DFT results

Calculations on the (110) surface plane of AlCuNiCo (F-43m) (4.0 Å thick layer) with r2SCAN (remark: doubtful: it includes the strain energy of another functional's geometry) yield a surface formation energy of 1.9 J m-2.
Calculations on the (100) surface of Ta2NiGe (P21/m) (9.6 Å film) with r2SCAN+rVV10 yield a surface formation energy of 2.9 J m-2.
Calculations on the (110) surface plane of AlY (Pm-3m) (5.0 Å thick layer) with PBEsol yield a surface formation energy of 1.2 J m-2.
Calculations on the (010) surface plane of Si₄C₃Ge (Pmc2₁) (11.3 Å thick layer) with HSE12 (remark: doubtful: it includes the strain energy of another functional's geometry) yield a surface formation energy of 1.6 J m-2.
Calculations on the (100) surface of VNiGe (P21/m) (10.9 Å film) with r2SCAN yield a surface formation energy of 1.7 J m-2.
With SG4, we obtain for the (110) surface plane of Zn₅Cu₄Ag (P4/mmm) (4.0 Å thick layer) (remark: doubtful: it includes the strain energy of another functional's geometry) a surface formation energy of 1.4 J m-2.
Calculations on the (11-20) surface plane of CrCdTlCl₆ (P312) (13.0 Å thick layer) with r2SCAN+rVV10 (remark: doubtful: it includes the strain energy of another functional's geometry) yield a surface formation energy of 0.3 J m-2.
With PBEsol, we obtain for the (11-20) surface plane of CoFeMn₂ (R3m) (6.1 Å thick layer) (remark: doubtful) a surface formation energy of 3.2 J m-2.